DFT results

formula  system  theory  remark  Lu 4d BE shift referenced to the lutetium-on-hafnium defect with charge -1 [eV]
m-hafnium oxide  complex of substitutional silicon on the hafnium site and substitutional lutetium on the hafnium site, charge -1, atom: Lu with 7 O at 2.12 to 2.32 Å, part of the defect  PBEsol ΔSCF on r2SCAN geometries  such values missed their lab check, which had only other elements  0.38